compound	system	functional	remark	Ga 2p binding energy relative to the average for gallium in the defect-free film [eV]
amorphous InGaO_x (In/Ga = 1/2)	Ga atom (neighbours O at 1.81, 1.82 and 1.90 Å; H at 1.62 Å; nearest metal Ga at 3.15 Å; 1.62 Å from the defect) at an O vacancy holding one H (charge +1; as H on metal; the missing O was bonded to 2 In and 1 Ga; nearest metals Ga at 1.7 Å, In at 2.1 Å, In at 2.3 Å, Ga at 3.4 Å and Ga at 3.5 Å)	r²SCAN ΔSCF	not checked against measurements; a learned potential made the glass; without the cell's charged background, about 0.2 eV higher per unit of positive charge	0.27